The etch step (*O)3SiCl + HCl(g) + H2O(g) → (*O)2SiCl2 + *OH + H2O(g) (HCl breaking the Si-O back bond, with H2O as the proton's relay) on OH-terminated amorphous SiO₂ (4.1 OH nm⁻²) (at the Si that starts bonded to O at 1.60, O at 1.62, O at 1.64 and Cl at 2.04 Å, whose 1.64 Å bond breaks, 1.45 nm² cell) was studied in r²SCAN+rVV10 (remark: one patch of a glass that a learned potential made; one site of one small amorphous model; the reference surface relaxed to a lower form; the surface is metastable, as it has a lower form), where its Si-Cl distance at the transition state (a bond that the reaction forms) equals 2.34 Å, its O-H distance at the transition state (a bond that the reaction forms, shorter of two) equals 0.99 Å, its O-H distance at the transition state (a bond that the reaction forms, longer of two) equals 1.29 Å, its scissile Cl–H bond length in the transition structure equals 2.11 Å, its scissile O–H bond length in the transition structure equals 1.15 Å and its scissile Si–O bond length in the transition structure equals 1.78 Å. The etch step (*Ge)(*Si)(*SiH)SiH + HCl(g) → (*Si)(*SiH)SiHCl + *GeH (HCl breaking the Si-Ge back bond; Ge in place of one of the site's Si neighbours) on Si(100)-(2×1), with one H on each dimer atom (1.18 nm² cell) was studied in r²SCAN+rVV10, where its silicon-chlorine distance in the transition-state geometry, for the bond that forms equals 2.95 Å, its germanium-hydrogen distance in the transition-state geometry, for the bond that forms equals 1.75 Å, its Cl-H separation at the saddle point (bond broken in the reaction) equals 1.94 Å, its Si-Ge separation at the saddle point (bond broken in the reaction) equals 2.80 Å and its lower bound on the imaginary frequency of the transition state equals 383 cm-1. Within r²SCAN+rVV10, the etch step (*Ge)2(*GeCl)SiCl + HCl(g) → (*Ge)(*GeCl)SiCl2 + *GeH (HCl breaking the Si-Ge back bond) on Si0.5Ge0.5(100)-(2×1), with one Cl on each dimer atom (at the Si that starts bonded to Cl at 2.04, Ge at 2.38, Ge at 2.39 and Ge at 2.46 Å, whose 2.38 Å bond breaks, 1.22 nm² cell) (remark: one random arrangement of the alloy) is found to have a Si-Cl distance at the transition state (a bond that the reaction forms) of 2.81 Å, a Ge-H distance at the transition state (a bond that the reaction forms) of 1.75 Å, a scissile Cl–H bond length in the transition structure of 1.86 Å, a scissile Si–Ge bond length in the transition structure of 2.79 Å and a lower bound on the imaginary frequency of the transition state of 466 cm-1.